Calculated properties

Task: estimate the rev-vdW-DF2 result for one substitutional Br at a first-layer Si site on Si/Ti-terminated TiSi2(131) (C54 structure) (lattice constants ordered a < b < c, bromine displaced from the site upon relaxation).
Answer: vertical position of Br above the clean surface's outermost atoms 1.68 Å, Br off-centering distance 2.27 Å, minimum Br–Ti interatomic distance 2.55 Å, atoms-in-molecules (AIM) charge of bromine -0.62 e and largest atomic displacement in the host lattice 0.13 Å